Simulation summary

r2SCAN+rVV10 run on Tl3LaNp2S6 (C2/m) finished: electrons per atom (filled shells, Np 6d) = 1.9, electrons per atom (filled shells, Np 5f) = 4.2, band centre from the valence band top (filled shells, Np 5f) = -0.48 eV, electrons per atom (filled shells, S 3p) = 4.6, band centre from the valence band top (filled shells, S 3p) = -3.02 eV
r2SCAN+rVV10 run on Cs2ScInI6 (Fm-3m) finished: electrons per atom (filled shells, Cs 5p) = 6.0, band centre from the valence band top (filled shells, Cs 5p) = -8.56 eV, electrons per atom (filled shells, Sc 3d) = 1.6, electrons per atom (filled shells, In 5s) = 1.9, band centre from the valence band top (filled shells, In 5s) = -2.78 eV, electrons per atom (filled shells, In 5p) = 1.1
r2SCAN run on La3Co4Si4 (Immm) finished: electrons per atom (filled shells, La 5d) = 2.3, band centre from the Fermi level (filled shells, La 5d) = -2.57 eV, electrons per atom (filled shells, La 4f) = 0.2, band centre from the Fermi level (filled shells, La 4f) = -1.58 eV, electrons per atom (filled shells, Co 3d) = 7.9, band centre from the Fermi level (filled shells, Co 3d) = -1.72 eV
r2SCAN+rVV10 run on monoclinic TaTe2 (C2/m) finished: electrons per atom (filled shells, Ta 5d) = 4.1, band centre from the Fermi level (filled shells, Ta 5d) = -2.56 eV, electrons per atom (filled shells, Te 5s) = 1.8, band centre from the Fermi level (filled shells, Te 5s) = -11.49 eV, electrons per atom (filled shells, Te 5p) = 4.2, band centre from the Fermi level (filled shells, Te 5p) = -3.20 eV